| Compound | Space group | System | expt. | Method | Remark | Result |
|---|---|---|---|---|---|---|
| Bi2Sb2Te3Se3 | - | 2D form | - | LDA+SOC | - | IP 5.49 eV |
| Ti | Cmcm | - | Ti (hex, P63/mmc): density 4.51 g/cm³ | DFT-PBE | - | unit cell dimension a 2.931 Å; unit-cell parameter b 5.083 Å; lattice constant c 4.643 Å; density ρ 4.596 g/cm³; ⟨dNN⟩ 2.873 Å; average nearest-neighbor distance around Ti (CN = 12) 2.903 Å |
| ordered Sn0.5Ge0.5O2(110) | I41md | d_slab = 4.6 Å | - | rigid-ion Morse (force field) | - | specific surface energy 1.96 J m⁻² |
| tetragonal rutile VO2 | - | - | - | PBE+rVV10L | - | density of electronic states g(E) within roughly 0.4 eV on either side of the Fermi level 0.523 states/eV per atom; DOS spin polarization near EF 78.61 %; maximum site-projected spin moment 1.027 Bohr magnetons |
| ordered Si0.5Sn0.5 | P3m1 | point defect Ge_Si (next to 4 Si), substituted fraction x = 1/12 | - | DFT-PBEsol | - | substitutional energy -0.14 eV |
| LuY(10-10) | R-3m | d_slab = 5.0 Å | - | DFT-PBE | - | density of electronic states g(E) within roughly 0.2 eV on either side of the Fermi level 2.557 states/eV per atom |
| Ta2NiSe5 | - | sheet | - | DFT-PBE | - | theoretical E_gap 0.00 eV |
| IrCuAl4(100) | I422 | d_slab = 12.1 Å | - | DFT-r2SCAN | doubtful: it includes the strain energy of another functional's geometry | specific surface energy 1.69 J m⁻² |